First-principles data

GFN1-xTB (tight binding) gives In5P4Sb (Imm2) (remark: without LO-TO splitting) a highest Γ-point phonon frequency of 344 1/cm.
hybrid DFT (HSE06) gives SrS3 (Aea2) a cell volume per atom of 25 Å³ per atom.
DFT (PBEsol) predicts that Ba2AsTaO6 (Fm-3m) has a calculated minimum direct band gap of 2.231 eV.
hybrid DFT (HSE06) predicts that Cu2TiAs2 (P-3m1) has a min. optical phonon freq. at Γ (imag. as negative) of 103.0 1/cm.
PBE0 gives Cd2MnS3 (P63mc) (+2% biaxial strain in the (11-20) plane) (remark: not the ground state) a magnetic moment of 0.8 μ_B/atom.
DFT (r2SCAN) predicts that MoGa3 (Pm-3m) has an average DOS within approximately ±0.2 eV of the Fermi level of 0.539 states/eV per atom, a mean Fermi velocity ⟨vF⟩ of 6.093 10⁵ m/s, a spin polarization ratio near the Fermi energy of 8.41 % and a highest spin moment of any atom of 1.377 μ_B.
PBEsol+DMFT predicts that TaMoVCrC2 (P4mm) (ε_[110] = -2%, uniaxial) has a maximum PM-phase persistent d-shell moment of 0.231 μ_B, a maximum instantaneous local moment of a d shell of 1.921 μ_B and a mass enhancement m*/m of 1.175.
PBE0 gives KPbSeI (R3m) a calculated energy gap of 3.5 eV.
DFT (r2SCAN) predicts that SrCa3Bi6 (C2) has a bulk elastic modulus of 40 GPa.
DFT (PBEsol) predicts that Fr2ScInI6 (Fm-3m) has a formation energy per atom of -1.4 eV atom⁻¹.
rVV10+SOC gives TaCo2Al2 (Fmmm) an average DOS within approximately ±0.4 eV of the Fermi level of 0.823 states/eV per atom, a highest spin moment of any atom of 1.362 μ_B and a maximum absolute local orbital moment of 0.047 μ_B.
DFT (PBEsol) gives Ti2Hf2CN3 (Imm2) a calculated energy gap of 0.0 eV.